Mg4CoCu3 (P4/mmm) was studied in HSE06 (remark: without LO-TO splitting), where its top optical phonon equals 282 cm-1. Ir₄RuSi₅ (Cmmm, #65) (on the lattice of RuCo4Si5) was studied in PBEsol+DMFT, where its largest lasting moment of a d shell in the paramagnet equals 0.095 μB, its largest instantaneous moment of a d shell equals 1.349 μB and its mass enhancement of the quasiparticles equals 1.020. Within PBEsol, FeNi₃ (Pmmm, #47) is found to have an energy of formation of 0.0 eV/atom. Within r²SCAN, alpha-plumbic oxide (Pbcn, #60) (+0.8% uniaxial strain along [001]) is found to have a longest distance from O to its first shell of neighbours of 2.235 Å and a mean transverse strain of -0.246 %.